First-principles data

Fm-3m MgO(100) on Fm-3m ScN(100); r²SCAN+rVV10 with HSE06 band edges; VBM of the film relative to the substrate: -2.27 eV; CBM of the film relative to the substrate: 3.50 eV
SrCdPF (P4/nmm); HSE06 (remark: or more); HSE06 hole effective mass along the heaviest direction: 50 mₑ
Pbcn MgTe2O5(010) with a Fm-3m SrF2(111) overlayer; r²SCAN+rVV10; work of separation (WoS): 0.654 J/m²; minimum distance across the interface d_min: 1.94 Å; dipole potential step across the interface: -0.331 eV
Fm-3m SrO(100) with a Fm-3m Au(111) overlayer; r²SCAN+rVV10; minimum distance across the interface d_min: 2.73 Å; dipole potential step across the interface: 2.06 eV
film of P42/mnm ZnF2(100) on R-3c TeO3(10-11); r²SCAN+rVV10 with HSE06 band edges; VBM of the film relative to the substrate: -1.40 eV; CBM of the film relative to the substrate: 1.61 eV
film of I41/amd TiO2(101) on R-3m MgB9N(10-11); r²SCAN+rVV10 with HSE06 band edges; VBM of the film relative to the substrate: -2.06 eV; CBM of the film relative to the substrate: -0.818 eV
Fm-3m PbTe(110) on C2/m As2Te3(001); r²SCAN+rVV10 with HSE06 band edges; VBM of the film relative to the substrate: 0.129 eV; CBM of the film relative to the substrate: -0.151 eV
monoclinic Y2BiInTa2O12 (P2/c, No. 13); r2SCAN; theoretical electronic band gap: 1.8 eV
F-43m ZnS(110) with a P63/mmc C(0001) overlayer; r²SCAN+rVV10; minimum distance across the interface d_min: 3.35 Å; dipole potential step across the interface: -0.242 eV
film of P63mc AlN(10-10) on Pca21 ZrO2(100); r²SCAN+rVV10 with HSE06 band edges; VBM of the film relative to the substrate: 1.64 eV; CBM of the film relative to the substrate: 1.78 eV
Pm-3m SrTiO3(110) with an Im-3m Mo(110) overlayer; r²SCAN+rVV10; minimum distance across the interface d_min: 2.03 Å; dipole potential step across the interface: 0.664 eV
Fm-3m PbTe(111) with a P63/mcm Nb5N6(0001) overlayer, coincidence cell 2; r²SCAN+rVV10; minimum distance across the interface d_min: 2.50 Å; dipole potential step across the interface: 0.178 eV
rhombohedral calcium zirconium oxide (CaZrO3) (R-3, No. 148); DD-RSH-CAM with spin-orbit coupling; theoretical difference between the lowest direct and fundamental band gaps (E_dir − E_g) in DD-RSH-CAM: 0.02 eV
cubic titanium tantalum iron antimonide (TiTa3Fe4Sb4) (P-43m, No. 215); r2SCAN; bulk modulus K: 171 GPa
Ga0.5625In0.4375As/Al0.5625In0.4375P heterojunction (substrate: GaAs(001)); HSE06 with spin–orbit coupling; CBM of the second layer relative to the first layer: 0.436 eV; VBM of the first layer relative to the second layer: 0.956 eV; theoretical bandgap of the first layer: 0.784 eV; theoretical bandgap of the second layer: 2.18 eV
RuOCl2 in bilayer form; r²SCAN+rVV10 (remark: this method failed a lab check: normal stiffness); interfacial normal stiffness: 50.9 GPa/nm
P63/mmc MnSb(10-10) contact on Fm-3m CaS(100); r²SCAN+rVV10 with HSE06 band edges (remark: this method failed a lab check: a barrier's change between two metals on one substrate); n-type Schottky barrier height: 1.80 eV; p-type Schottky barrier height: 1.60 eV
P63/mmc Ti2AlN(10-10) on F-43m AlSb(110); r²SCAN+rVV10 (remark: this method failed a lab check: work of separation); work of separation (WoS): 1.06 J/m²
F-43m ZnSe(110) with an I4/m Nb5Se4(100) overlayer; r²SCAN+rVV10 (remark: this method failed a lab check: work of separation); work of separation (WoS): 0.195 J/m²
Gd5Si3 on Si(111); r²SCAN with HSE06 band edges (remark: 4f levels left out); n-type Schottky barrier height: 0.270 eV; p-type Schottky barrier height: 0.849 eV
P41212 SiO2(001) with a F-43m ZnS(100) overlayer; r²SCAN+rVV10; minimum distance across the interface d_min: 1.87 Å
monoclinic ordered CuGa0.5Al0.5O2 (P2/m, No. 10); r2SCAN; r2SCAN electronic dielectric constant: 5.35
amorphous La0.6Si0.4O1.24N0.31/4H-SiC; r2SCAN (remark: a learned potential made the glass); density of the dielectric: 5.04 g/cm³; ε_inf (insulator): 3.77
film of P-3m1 MgI2(0001) on P-3m1 HfS2(0001); r²SCAN+rVV10 with HSE06 band edges; VBM of the film relative to the substrate: 0.0336 eV; CBM of the film relative to the substrate: 2.33 eV
SiN2 (Pa-3); r2SCAN; mean atomic volume: 7 A^3/atom
I4/mmm WSi2(001) on Fm-3m MgO(100); r²SCAN+rVV10; minimum distance across the interface d_min: 1.75 Å; dipole potential step across the interface: 1.94 eV
P63mc GaN(10-10) with a Fm-3m Al(100) overlayer; r²SCAN+rVV10; minimum distance across the interface d_min: 1.90 Å; dipole potential step across the interface: -0.0519 eV
In0.25Ga0.75As0.75Sb0.25/Al0.5625Ga0.4375As0.375Sb0.625 heterojunction (substrate: InP(001)); HSE06 with spin–orbit coupling; CBM of the second layer relative to the first layer: 0.817 eV; VBM of the first layer relative to the second layer: 0.0185 eV; theoretical bandgap of the first layer: 0.534 eV; theoretical bandgap of the second layer: 1.37 eV
In0.4375Ga0.5625As0.5625P0.4375/Ga0.5In0.5P heterojunction (substrate: GaAs(001)); HSE06 with spin–orbit coupling; CBM of the second layer relative to the first layer: 0.287 eV; VBM of the first layer relative to the second layer: 0.372 eV; theoretical bandgap of the first layer: 1.28 eV; theoretical bandgap of the second layer: 1.94 eV
Fm-3m K2O(111) on Immm RbO(011), fit 2; r²SCAN+rVV10; work of separation (WoS): 0.297 J/m²; minimum distance across the interface d_min: 2.74 Å; dipole potential step across the interface: 0.0313 eV
I4/m Ti5Te4(110) contact on Fm-3m BaS(100); r²SCAN+rVV10 with HSE06 band edges (remark: this method failed a lab check: a barrier's change between two metals on one substrate); n-type Schottky barrier height: 0.843 eV; p-type Schottky barrier height: 2.22 eV
R-3c Al2O3(0001) on R-3m KHoS2(0001); r²SCAN+rVV10; work of separation (WoS): 0.834 J/m²; minimum distance across the interface d_min: 2.39 Å; dipole potential step across the interface: 3.29 eV